Calculated properties

## BaLa2O4 (023) [Cmcm, #63]
DFT-r2SCAN results
surface energy: 0.83 J/m2

## Ti2SnB3 [P-3m1], (0001) surface
DFT-r2SCAN results
surface energy: 0.41 J/m2

## Au4Zn [C2/m], (001) surface
DFT-r2SCAN results
surface energy: 0.85 J/m2

## Sc3Ag2Zn2 (107) [I4mm, #107]
DFT-r2SCAN results
surface energy: 1.36 J/m2